Calculated properties

* HfO2 (Pca21), interstitial H, net spin 0 μB at charge +1 and 1 μB at charge 0: DFT (r2SCAN) (remark: one charge is never the lowest (negative U)) mass-weighted structural difference ΔQ = (Σ mi ΔR_i²)^½ between charge states +1 and 0 2.66 amu^½ Å, largest atomic displacement between the +1 and 0 charge states 0.49 Å